Simulation summary

C16H17NO3S2 (P-1) | r2SCAN+rVV10 | C 2p PDOS per atom integrated over occupied states 2.7 | band center ε_2p − E_VBM of occupied C states -5.34 eV | H 1s PDOS per atom integrated over occupied states 0.7 | band center ε_1s − E_VBM of occupied H states -5.64 eV | O 2p PDOS per atom integrated over occupied states 4.3 | band center ε_2p − E_VBM of occupied O states -4.56 eV
Ti6GaAl (P-6m2) | DFT (r2SCAN) | Al 3p PDOS per atom integrated over occupied states 2.6 | occupied Al 3p band centre relative to E_F -2.35 eV
CaNiTi2O6 (C2/c) | r2SCAN+U | Ni 3d PDOS per atom integrated over occupied states 8.2 | band center ε_3d − E_VBM of occupied Ni states -2.59 eV | Ti 3d PDOS per atom integrated over occupied states 2.0 | band center ε_3d − E_VBM of occupied Ti states -3.50 eV | O 2p PDOS per atom integrated over occupied states 5.0 | band center ε_2p − E_VBM of occupied O states -2.81 eV
C16H13BrO2 (Cc) | r2SCAN+rVV10 | C 2p PDOS per atom integrated over occupied states 2.7 | band center ε_2p − E_VBM of occupied C states -5.45 eV | H 1s PDOS per atom integrated over occupied states 0.7 | band center ε_1s − E_VBM of occupied H states -5.93 eV | O 2p PDOS per atom integrated over occupied states 4.2 | band center ε_2p − E_VBM of occupied O states -4.51 eV